Calculated properties

Tl2InWO3F3 (space group R3) was studied in PBEsol, where its photon energy at which the absorption coefficient reaches 10 μm⁻¹ equals 2.835 eV, its reflectance R at λ = 589 nm equals 18.65 %, its real part of the complex refractive index at 589 nm equals 2.520, its optical constant k at λ = 589 nm equals 0.000, its real part of the complex refractive index at 193 nm equals 1.688 and its optical constant k at λ = 193 nm equals 1.511.
A La atom occupying an Y lattice site in YSc7 (space group Fm-3m) (1 in 4) was studied in LDA (remark: doubtful: it includes the strain energy of another functional's geometry), where its substitutional energy equals 0.00 eV.
Al substituting for Mg in Mg3La4 (space group Cmmm) (1 in 12) was studied in LDA, where its D(E) averaged from about 0.4 eV below to about 0.4 eV above E_F equals 1.307 states/eV per atom.
Within LDA, a Hf atom occupying a Sc lattice site in ScGaAl (space group P-6m2) (1 in 12) is found to have a D(E) averaged from about 0.4 eV below to about 0.4 eV above E_F of 0.371 states/eV per atom.
Within r2SCAN, a sheet of V2O5 (vanadium pentoxide) (space group C2/m) (1 layer) is found to have an E_vac − E_VBM of 9.11 eV.
The (11-20) surface of Fe2PtNi (space group R-3m) (3.9 Å film) was studied in r2SCAN, where its total magnetic moment per atom equals 1.85 μB per atom.
The (100) surface of NaBGeO4 (space group I-4) (12.1 Å film) was studied in HSEsol+SOC, where its electron affinity χ equals 3.68 eV.
The neutral La vacancy (next to 3 As, 2 Bi and 1 Sb) in La4As2SbBi (space group P2/m) (32-atom cell, from the pure elements) was studied in HSE06 (remark: doubtful: it includes the strain energy of another functional's geometry), where its energy of formation equals 6.35 eV.
Within r2SCAN, the neutral As vacancy (next to 1 As, 1 Au and 2 Pt) in Pt3AuAs8 (space group R-3) (24-atom cell, from the pure elements) is found to have an energy of formation of 1.88 eV.
Within r2SCAN, the (010) surface of Cu2InSeS2 (space group Cc) (11.6 Å film) is found to have a D(E) averaged from about 0.2 eV below to about 0.2 eV above E_F of 0.585 states/eV per atom.
The (101) surface of AmOCl (americium oxychloride) (space group P4/nmm) (13.6 Å film) was studied in r2SCAN (remark: doubtful), where its electron work function equals 4.27 eV.
Within HSE06, a Sb atom occupying a Bi lattice site in LiSc2BiO6 (space group R3) (14.3% Sb) is found to have a calculated largest eigenvalue gap in the neighborhood of the Fermi level of 3.825 eV and a calculated HOMO-LUMO energy gap ΔE_HL of 3.825 eV.
The (11-20) surface of AgTlO2 (space group R-3m) (6.9 Å film) was studied in PBEsol (remark: doubtful: the gap is so narrow that the bands may be crossed or inverted), where its calculated E_g^dir equals 0.066 eV.
Within LDA, a sheet of Ti2SbTe2 (space group R-3m) (3 layers) is found to have a D(E) averaged from about 0.2 eV below to about 0.2 eV above E_F of 0.688 states/eV per atom.
Within LAK, the (010) surface of Ge6TeSe5 (space group Cm) (5.9 Å film) (remark: doubtful: it includes the strain energy of another functional's geometry) is found to have an E_surf of 0.28 J m⁻².
Within r2SCAN, a neutral Zn-on-Ga antisite in Hf6ZnGa2 (space group P-62m) (27-atom cell) is found to have an average outward displacement of the defect's nearest neighbors of 0.001 Å and a maximum host-atom displacement of 0.033 Å.
Within PBEsol, a neutral V vacancy in VIrO5 (space group C2/c) (28-atom cell, from the pure elements) is found to have an energy of formation of 10.17 eV.
Within PET-OMat-S (machine-learned potential), an In atom occupying a Pd lattice site (next to 4 Al and 8 Pd) in TaPd6Al (space group P4/mmm) (1 in 24) is found to have a substitutional energy of 0.78 eV.
The (100) surface of Ta2Si (ditantalum silicide) (space group Pnma) (6.7 Å film) was studied in HSE12s, where its electron work function equals 3.55 eV.
Within r2SCAN, the (110) surface of TiV2 (space group I4/mmm) (10.7 Å film) is found to have an electron work function of 4.68 eV.
Within HSE06, the (110) surface of LiScAuAl (space group F-43m) (9.0 Å film) is found to have an electron work function of 3.08 eV.
Within rev-vdW-DF2, an In atom occupying a Zn lattice site (next to 1 Co, 2 Mg and 9 Zn) in MgCoZn11 (space group P-1) (1 in 22) is found to have a D(E) averaged from about 0.4 eV below to about 0.4 eV above E_F of 0.361 states/eV per atom.
Within mBEEF, a Se atom occupying an O lattice site (site 1 of 4) in Ba2Nb5O9 (space group P4/mmm) (1 in 18) is found to have a D(E) averaged from about 0.4 eV below to about 0.4 eV above E_F of 0.243 states/eV per atom.
Within r2SCAN, the (010) surface of Ag2PdO2 (space group Immm) (4.5 Å film) is found to have a mean NN distance of 2.144 Å, a film thickness (nucleus to nucleus) of 2.560 Å and a shortest interatomic distance d_min of 2.040 Å.
Within r2SCAN+SOC, the neutral Sn vacancy (4-fold site) in La2Rh4CuSn3 (space group P-4m2) (30-atom cell, from the pure elements) (remark: doubtful: it includes the strain energy of another functional's geometry) is found to have an energy of formation of 2.14 eV.
Within HSEsol, the neutral Ni vacancy (next to 6 Ag and 6 Ni) in Ni7Ag2 (space group P-31m) (27-atom cell) is found to have a D(E) averaged from about 0.4 eV below to about 0.4 eV above E_F of 0.329 states/eV per atom, a spin polarisation near the Fermi level of -44.93 % and a largest local magnetic moment (spin contribution) of 1.099 Bohr magnetons.
A Ta atom occupying a Nb lattice site (8-fold site) in Nb5Se2 (space group I4/mmm) (1 in 25) was studied in LDA+SOC, where its D(E) averaged from about 0.4 eV below to about 0.4 eV above E_F equals 0.743 states/eV per atom.
Ta substituting for Ge in MgGeAs2 (space group I-42d) (1 in 8) was studied in r2SCAN, where its net spin magnetization integrated over the cell equals 1 Bohr magnetons and its largest local magnetic moment (spin contribution) equals 0.487 Bohr magnetons.
ScTeS (space group Cmcm) was studied in optB88-vdW, where its D(E) averaged from about 0.4 eV below to about 0.4 eV above E_F equals 0.308 states/eV per atom.
The (010) surface of SrTeO4 (space group P2/c) (6.0 Å film) was studied in HSE06, where its E_vac − E_VBM equals 6.56 eV.
A Ni atom occupying a Fe lattice site in Sr3Fe3Si2SbO14 (space group P321) (1 in 6) was studied in vdW-DF2 (remark: not the ground state; doubtful: it includes the strain energy of another functional's geometry), where its substitutional energy equals 2.15 eV.
The (001) surface of Cs2VF4 (space group I4/mmm) (7.3 Å film) was studied in HSE06 (remark: not the ground state), where its E_vac − E_VBM equals 2.10 eV.